We ran r²SCAN on Ba6PtAg (C2) and found that its ρ_calc is 4.36 g/cm^3, its energy above the convex hull of competing phases is 8 meV/atom, its E_coh per atom is 2.94 eV atom⁻¹ and its total density of states (TDOS) at E_F is 0.72 per eV per atom.
When RaSr3Zr4O12 (I4mm) is calculated with r²SCANh, the bandgap calculated with spin–orbit coupling (SOC) is 4.67 eV, the ρ_calc is 6.05 g/cm^3 and the energy above the convex hull of competing phases is 36 meV/atom.
When ZnPt3O6 (Cmmm) is calculated with HSE, the magnetic moment is 0.0 μ_B/atom.
When titanium monotelluride (Pnma) is calculated with r²SCAN, the E_form is -0.8 eV atom⁻¹.
We ran anisotropic Eliashberg theory in r²SCAN on La2Al2Ge3 (C2/m) and found that its superconducting transition temperature from anisotropic Eliashberg theory in r2SCAN, including any correction for spin-orbit coupling is 2.5 K.
When Li2EuSiTe4 (I-42m) is calculated with r²SCAN, the ρ_calc is 4.93 g/cm^3, the energy above the convex hull of competing phases is 14 meV/atom and the E_coh per atom is 3.36 eV atom⁻¹.
We ran r²SCAN on the (010) surface plane of Sc6Co5 (Immm) and found that its workfunction is 3.1 eV.
When strontium gallium tantalate (I4/m) is calculated with r²SCAN, the lattice contribution to the thermal conductivity at room temperature, maximized over direction (Boltzmann equation, r2SCAN functional) is 5.02 W m-1 K-1 and the increase in κ_L from natural abundance to isotopically pure at room temperature in r2SCAN is 0.2 %.
When Cr3AlC2 (P63/mmc) is calculated with r²SCAN (remark: the magnetic order is undecided), the magnetic moment is 0.4 μ_B/atom.
When ordered PtIn0.5Ga0.5 (Pmmn) (wavelength: 920, thickness: 10) is calculated with r²SCAN, from the optical spectrum, the Drude plasma frequency is 6.30 eV.
When Zr4Co7Si6 (Im-3m) is calculated with r²SCAN, the largest site-resolved magnetic moment is 0.37 μB, the magnetic polarization J is 0.04 T, the absolute DOS spin polarization at E_F is 63 % and the energy by which FM order is favored over the best competing order is 10 meV per magnetic atom.
We ran r²SCAN on the (01-11) surface of BaSn2 (P-3m1) and found that its surface energy σ is 0.5 J m-2.
When the (201) surface of Nd2Co2In (P4/mbm) is calculated with r²SCAN, the workfunction is 3.5 eV.
We ran r²SCAN on HfNbSn (Cmce) and found that its E_form is -0.4 eV atom⁻¹.
We ran r²SCAN+rVV10 on Ba2HfS4 (I4/mmm) and found that its ρ_calc is 5.06 g/cm^3, its energy above the convex hull of competing phases is 1 meV/atom and its E_coh per atom is 5.61 eV atom⁻¹.
We ran HSE on Ba3Bi2NbO9 (C2/m) and found that its theoretical energy gap is 1.4 eV.
When ordered MgTe0.75Se0.25 (Pmn21) is calculated with r²SCAN+rVV10, the ρ_calc is 3.69 g/cm^3, the energy above the convex hull of competing phases is 11 meV/atom and the E_coh per atom is 3.30 eV atom⁻¹.
When Dy2ZrS5 (Pnma) is calculated with r²SCAN+rVV10, the aa component of the lattice thermal conductivity tensor at room temperature (BTE with r2SCAN force constants) is 2.46 W m-1 K-1, the BTE-calculated b-direction phonon thermal conductivity κ_ph at room temperature in r2SCAN is 3.52 W m-1 K-1, the r2SCAN BTE lattice thermal conductivity along c at room temperature is 3.25 W m-1 K-1, the Λ_50 at room temperature (phonon BTE, r2SCAN) is 49.1 nm, the isotopically pure average lattice thermal conductivity at room temperature (r2SCAN, BTE) is 3.10 W m-1 K-1 and the relative weight of four-phonon processes in the scattering of heat-conducting phonons at room temperature (r2SCAN Boltzmann transport) is 3.2 %.
We ran r²SCAN on YTiSbO6 (P312) and found that its theoretical minimum vertical gap between the valence and conduction bands is 3.56 eV.
We ran r²SCAN on the (0001) surface of CaCdSeS (P3m1) (remark: may be polar) and found that its surface energy σ is 0.4 J m-2.
When Sc2SeS (P63/mmc) is calculated with r²SCAN, the ρ_calc is 4.41 g/cm^3, the E_coh per atom is 5.40 eV atom⁻¹ and the total density of states (TDOS) at E_F is 0.351 per eV per atom.
When ordered ZnTe0.5Se0.5 (R3m) is calculated with r²SCAN's bands fitted to HSE06's (with spin-orbit coupling), the HSE06 band gap of the underlying bands, including spin–orbit coupling is 1.22 eV.
When AcAsO (P2221) is calculated with r²SCAN, the bulk modulus K is 60 GPa.
We ran HSE on pyrochlore Mn2In2O7 and found that its ω_max(Γ) in HSE06 without LO-TO splitting is 779 cm-1, its HSE06-calculated scattering efficiency S of the strongest Raman band above 50 cm⁻¹ is 376.9 10⁻⁹ per cm and steradian, its HSE06 Raman efficiency summed over all non-longitudinal modes above 50 cm⁻¹ is 935.0 10⁻⁹ per cm and steradian and its integrated intensity of the strongest Raman mode normalized to the total spectral area, calculated with HSE06 is 40 %.